First-principles data

r2SCAN predicts that cubic CrRh3 [Pm-3m] has a softest optical mode frequency at q = 0 (negative if unstable) of 170.4 cm^-1. HSE06+D3(BJ) predicts that CdI2-type SnSe2 (biaxial ε∥ = +1.5%, (0001) plane) has a calculated minimum direct band gap of 1.511 eV. Measurements on unstrained SnSe2 (CdI2 type, P-3m1) find a smallest direct gap of 1.97 eV (single crystal, 77 K, allowed direct transitions, optical absorption edge).